{"compound": "C₁₄H₂₀N₂O₁₀", "space_group": "P1̄, #2", "method": "r2SCAN+rVV10", "theoretical least direct gap [eV]": 2.90}